Simulation summary

Mo (space group Im-3m, No. 229), Rh diffusing by the vacancy mechanism, Mo-site substitutional–vacancy pair, vacancy also on the Mo site by RPBE on r2SCAN geometries (remark: the same calculation in r2SCAN missed its lab check on differences between solutes) → Q with thermal equilibrium vacancies 3.46 eV, extrinsic diffusion activation energy (fixed vacancy concentration) 0.67 eV
AlNi (space group Pm-3m, No. 221), Ga diffusing by the vacancy mechanism, substitutional on the Ni site, paired with a Ni vacancy, chemical potentials limited by the elemental phases or spontaneous vacancy formation, competing compounds neglected by optB86b-vdW on r2SCAN geometries (remark: the same calculation in r2SCAN missed its lab check; an upper bound; diffusion in real samples may be far faster) → diffusion activation energy at the equilibrium vacancy concentration under Ni-rich conditions 3.54 eV, diffusion activation energy at the equilibrium vacancy concentration under Al-rich conditions 2.48 eV
NiSi (space group Pnma), Au migration by the vacancy mechanism, on Si's site, paired with a vacancy of Si, axes b < a < c, rich limits set by the pure elements or spontaneous vacancies, ignoring other compounds by optB86b-vdW on r2SCAN geometries (remark: the same calculation in r2SCAN missed its lab check; diffusion in real samples may be far faster) → diffusion activation energy at the equilibrium vacancy concentration under Ni-rich conditions 2.15 eV, diffusion activation energy at the equilibrium vacancy concentration under Si-rich conditions 3.13 eV
TaC (space group Fm-3m), W migration by the vacancy mechanism, on Ta's site, paired with a vacancy of Ta, rich limits set by the pure elements or spontaneous vacancies, ignoring other compounds by RPBE on r2SCAN geometries (remark: the same calculation in r2SCAN missed its lab check; diffusion in real samples may be far faster) → diffusion activation energy at the equilibrium vacancy concentration under Ta-rich conditions 7.21 eV, diffusion activation energy at the equilibrium vacancy concentration under C-rich conditions 6.79 eV